Computed values

formula  system  method  average volume per cation [Å3]  ratio of lattice constants c/a  in-plane film stress, averaged over the two in-plane directions (tensile > 0) [GPa]
layered hexagonal AlN alloyed with Mg and Si (16.7% and 16.7% of the cation sublattice, respectively), flat layers imposed  on a wurtzite-phase (0001) template at 0% epitaxial strain, single quasirandom Al₃₂Mg₈Si₈N₄₈ supercell  r²SCAN+rVV10  18.69  1.426  -30.1